HSE06 gives the lutetium zirconium titanium oxide Lu$_4$Zr$_3$TiO$_{14}$ [R$\bar{3}$m] (remark: doubtful: it includes the strain energy of another functional's geometry) an energy relative to the composition-weighted average of Lu$_2$Ti$_2$O$_7$ and Lu$_2$Zr$_2$O$_7$ in their Fd$\bar{3}$m forms of 2.611 meV atom⁻¹.
OFR2 gives the lutetium zirconium titanium oxide Lu$_2$ZrTiO$_7$ [Imma] (remark: doubtful: it includes the strain energy of another functional's geometry) an energy relative to the composition-weighted average of Lu$_2$Ti$_2$O$_7$ and Lu$_2$Zr$_2$O$_7$ in their Fd$\bar{3}$m forms of 1.969 meV atom⁻¹.